With ωB97X-D3(BJ), we obtain for gaseous Al(SiHF2)(CH3)2 a μ_tot of 2.96 D.

Calculations on a neutral Na atom interacting with a neutral Ag atom in vacuum (lowest electronic state found, positive if the Ag end is positive) with scalar-relativistic r2SCAN yield a dipole moment μ at an interatomic distance of 1.8 Å of -3.89 D, a dipole moment μ at an interatomic distance of 2 Å of -4.23 D and a dipole moment μ at an interatomic distance of 2.2 Å of -4.59 D.

Calculations on gaseous AgCp (name: (cyclopentadienyl)silver) with ωB97M-V without VV10//ωB97X-D3(BJ) yield a μ_tot of 4.48 D.

Calculations on gaseous SiCp(OMe)3 with PBE0-D3(BJ) yield a molecular dipole of 1.33 D, a HOMO eigenvalue of -6.34 eV, a calculated HOMO–LUMO gap of 5.96 eV, an E_ZPE of 558.6 kJ mol⁻¹, a S°_298 of 514 J/(mol K) and a harmonic ν̃ of the most intense IR band of 1159 cm-1.

Calculations on gaseous ReCp(CO)2(CNMe) (CNMe: methyl isocyanide) with PBE0-D3(BJ) yield a molecular dipole of 4.82 D, a HOMO eigenvalue of -5.91 eV, a calculated HOMO–LUMO gap of 5.54 eV, an E_ZPE of 393.6 kJ mol⁻¹, a S°_298 of 505 J/(mol K) and a harmonic ν̃ of the most intense IR band of 2246 cm-1.

With PBE0-D3(BJ), we obtain for gaseous P(SMe)3 a molecular dipole of 0.74 D, a HOMO eigenvalue of -6.47 eV, a calculated HOMO–LUMO gap of 5.80 eV, an E_ZPE of 312.3 kJ mol⁻¹, a S°_298 of 451 J/(mol K) and a harmonic ν̃ of the most intense IR band of 3061 cm-1.

Calculations on a neutral C atom interacting with a neutral Bi atom in vacuum (lowest electronic state found, positive if the Bi end is positive) with scalar-relativistic r2SCAN yield a dipole moment μ at an interatomic distance of 1.1 Å of 0.32 D, a dipole moment μ at an interatomic distance of 1.2 Å of 1.05 D, a dipole moment μ at an interatomic distance of 1.3 Å of 1.44 D, a dipole moment μ at an interatomic distance of 1.4 Å of 1.68 D, a dipole moment μ at an interatomic distance of 1.5 Å of 1.87 D and a dipole moment μ at an interatomic distance of 1.6 Å of 2.05 D.

Calculations on gaseous CBr2 (name: dibromomethylene) with ωB97M-V without VV10//ωB97X-D3(BJ) yield a μ_tot of 1.17 D and an average static electronic dipole polarizability of 8.81 Å^3.

With ωB97M-V without VV10//ωB97X-D3(BJ), we obtain for gaseous ZrCl4(SMe2) (name: tetrachloro(dimethyl sulfide)zirconium) a μ_tot of 5.43 D.

Calculations on gaseous Si(OH)(OMe)2 (name: hydroxodimethoxosilicon) with ωB97M-V without VV10//ωB97X-D3(BJ) yield a μ_tot of 0.87 D.

Calculations on an isolated pair of neutral Zn and La atoms (lowest electronic state found, positive if the La end is positive) with scalar-relativistic r2SCAN yield a dipole moment μ at an interatomic distance of 2.2 Å of 2.07 D, a dipole moment μ at an interatomic distance of 2.4 Å of 1.50 D and a dipole moment μ at an interatomic distance of 2.6 Å of 1.21 D.

With PBE0-D3(BJ), we obtain for gaseous IrI4 a molecular dipole of 0.25 D, a HOMO eigenvalue of -6.83 eV, a calculated HOMO–LUMO gap of 2.25 eV, an E_ZPE of 6.2 kJ mol⁻¹, a S°_298 of 451 J/(mol K) and a harmonic ν̃ of the most intense IR band of 223 cm-1.

With PBE0-D3(BJ), we obtain for gaseous TaEt5 a molecular dipole of 1.98 D, a HOMO eigenvalue of -6.62 eV, a calculated HOMO–LUMO gap of 5.51 eV, an E_ZPE of 844.9 kJ mol⁻¹, a S°_298 of 562 J/(mol K) and a harmonic ν̃ of the most intense IR band of 3028 cm-1.

With PBE0-D3(BJ), we obtain for gaseous YCp2(vinyl) a molecular dipole of 0.76 D, a HOMO eigenvalue of -6.37 eV, a calculated HOMO–LUMO gap of 5.19 eV, an E_ZPE of 544.3 kJ mol⁻¹, a S°_298 of 487 J/(mol K) and a harmonic ν̃ of the most intense IR band of 792 cm-1.

Calculations on gaseous HOSiH2OSiH2OH with ωB97X-D3(BJ) yield a μ_tot of 2.44 D.

With scalar-relativistic r2SCAN, we obtain for a neutral Se atom interacting with a neutral Te atom in vacuum (lowest electronic state found, positive if the Te end is positive) a dipole moment μ at an interatomic distance of 0.7 Å of -1.94 D, a dipole moment μ at an interatomic distance of 0.8 Å of -1.58 D, a dipole moment μ at an interatomic distance of 0.9 Å of -1.01 D, a dipole moment μ at an interatomic distance of 1 Å of -0.71 D, a dipole moment μ at an interatomic distance of 1.1 Å of -0.60 D and a dipole moment μ at an interatomic distance of 1.2 Å of -0.57 D.